Simulation summary

We ran PBEsol+SOC on Al6NbTi [P4/mmm] and found that its theoretical band gap is 0.0 eV.
We ran r²SCAN on ZrVIr [Imma] and found that its volume is 16 Å³ per atom.
We ran GGA-PBEsol on FrRbK2OI2 [I4mm] and found that its energy of formation is -1.4 eV per atom.
We ran WC on Hf2Ba3O7 [I4/mmm] and found that its energy of formation is -3.5 eV per atom.
When Ta3Li2NaO6 [Cm] is calculated with PET-OMAD-S (machine-learned potential), the volume is 10 Å³ per atom.
We ran GGA-PBEsol on VMg3O4 [P2/c] (biaxially strained by -3.6% in the (100) plane, cell otherwise fixed) and found that its largest spin moment on one atom is 1.827 μB and its mean in-plane stress, positive in tension is -16.86 GPa.
When LuLiTe2 [P3m1] is calculated with HSE, the theoretical smallest direct gap is 3.134 eV and the hole mass (harmonic mean over directions) is 0.325 m_e.
When Cr3Si-type AuV3 is calculated with HSE (remark: without LO-TO splitting), the top optical phonon is 273 cm⁻¹.
We ran GGA-PBEsol on Ga3AuMg3Ge2 [P-62m] and found that its lowest optical phonon at the zone centre (negative if imaginary) is 60.41 cm⁻¹, its resistivity from phonons at 300 K (in the basal plane) is 25.06 μΩ cm, its resistivity from phonons at 300 K (along c) is 17.55 μΩ cm, its electron-phonon coupling constant λ is 0.509 and its electrons' mean free path at 300 K is 8.164 nm.
When Al2CoY [Cmcm] is calculated with WC, the theoretical band gap is 0.0 eV.
When CrMo2TaO6 [R3] is calculated with MS1 (remark: doubtful: it includes the strain energy of another functional's geometry), the energy of formation is -1.8 eV per atom.
When PtCuCaSi2 [I-4m2] (biaxially strained by +2.4% in the (001) plane, cell otherwise fixed) is calculated with r2SCAN+SOC, the theoretical band gap is 0.0 eV.
We ran GGA-PBEsol on AgLuFr2Br6 [Fm-3m] (-0.75% strain applied along the [110] axis) and found that its lowest optical phonon at the zone centre (negative if imaginary) is 18.92 cm⁻¹, its mean electronic relative permittivity is 3.930 and its long-wavelength refractive index (mean over directions) is 1.982.
We ran HSE on Be2CdZn2S5 [R3m] (+2% biaxial strain in the (11-20) plane) and found that its volume is 19 Å³ per atom.
When Mn5Mo [C2/m] is calculated with PET-OMat-S (machine-learned potential), the bulk modulus is 149 GPa.
We ran DFT-LDA on Li2RbSb [R-3m] and found that its volume is 28 Å³ per atom.